Calculated properties

Q: What does Boltzmann equation in r2SCAN+U, with Pt's mass set to 106.4 give for CuPtO2 [Pmna] (temperature: 300, mass of: Pt, mass: 106.4)?
A: The mean relative phonon linewidth at room temperature (BTE, r2SCAN+U, one element's mass changed) is 0.58 %, the coherence fraction κC/κL at room temperature (r2SCAN+U, BTE, one element's mass changed) is 0.27 %, the proportion of heat-carrying phonon scattering caused by 4-phonon interactions at room temperature (Peierls-Boltzmann equation, r2SCAN with a Hubbard U correction, one element assigned a different mass) is 14.6 % and the Λ50 at room temperature (phonon BTE, r2SCAN+U, mass of one element changed) is 158.3 nm.